DFT results

Q: What does r2SCAN+rVV10, against HSE06's band edges give for Li(Mg) in zinc-blende MgSe in No. 216?
A: The EA − EV of the dopant is 1.16 eV and the depth of the defect's deepest level from the nearer band edge is 1.16 eV.

Task: estimate the r2SCAN meta-GGA result for PbAl2O4 in No. 8.
Answer: energy above the lowest-energy combination of other phases 51 meV/atom

Task: estimate the r2SCAN+rVV10 result for Ba5Ir4As4Br2F4 in No. 139.
Answer: formation enthalpy -2.14 eV per atom

Task: estimate the r2SCAN meta-GGA result for BiGaSn2O8 in No. 71.
Answer: calculated density 7.46 g/cm^3, energy above the lowest-energy combination of other phases 47 meV/atom and cohesive energy Ec 4.47 eV per atom

Task: estimate the r2SCAN meta-GGA result for CaCu4Zn5In2 in No. 127.
Answer: calculated density 7.57 g/cm^3, energy above the lowest-energy combination of other phases 25 meV/atom, cohesive energy Ec 2.69 eV per atom and total density of states (TDOS) at EF 0.21 per eV per atom

Task: estimate the r2SCAN meta-GGA result for rock-salt MgO.
Answer: rigidity modulus 135 GPa and tensile modulus 319 GPa
In experiments on it, the shear modulus is 130.8 GPa and the Young's modulus is 305 GPa (polycrystal, fully dense).

Q: What does HSE06, as a correction to r2SCAN give for a (010)-oriented LaHfO3F surface in No. 9 (against: GaN)?
A: The HSE06 ionisation potential (IP) is 7.79 eV and the HSE06 electron affinity is 1.50 eV.

Q: What does r2SCAN meta-GGA give for Tl2In3Re5O20 in No. 15?
A: The K0 is 22 GPa.